Simulation summary

| Crystal | Theory | Remark | E<sub>TS</sub> − E<sub>IS</sub>, with the adsorbed reactant as initial state [eV] |
|---|---|---|---|
| NH<sub>2</sub>NH(ads) → NH<sub>2</sub>(ads) + NH(ads) on Rh(100) | optB88-vdW//rev-vdW-DF2 | the same calculation in rev-vdW-DF2 missed its lab check | 0.50 |